substrate-free 1L 2H-WSe2 with one Cs adatom by HSE (remark: depends on the cell's size; not checked against measurements) => binding energy of the free neutral atom to the sheet (positive if bound) 1.10 eV
substrate-free 1L 2H-WS2 with one Zn adatom by r2SCAN+rVV10 (remark: not checked against measurements) => binding energy of the free neutral atom to the sheet (positive if bound) 0.17 eV